Hg₂CdSe₃ (space group Cc, no. 9) by Boltzmann equation in r²SCAN+rVV10 => mode-averaged phonon linewidth normalized by frequency at 300 K in r2SCAN with van der Waals corrections 10.0 %
Ag₂Se (space group Pnma, no. 62) by Boltzmann equation in r²SCAN+rVV10 => mode-averaged phonon linewidth normalized by frequency at 300 K in r2SCAN with van der Waals corrections 15.1 %
BiSb3Te3 (space group R3m), temperature: 300 by Boltzmann equation in r²SCAN+rVV10 => mode-averaged phonon linewidth normalized by frequency at 300 K in r2SCAN with van der Waals corrections 2.0 %, r2SCAN BTE coherent share of κ_lat at 300 K 7.18 %
Tl₂Hg₃Te₄ (space group C2/c, no. 15) by Boltzmann equation in r²SCAN+rVV10 => mode-averaged phonon linewidth normalized by frequency at 300 K in r2SCAN with van der Waals corrections 8.8 %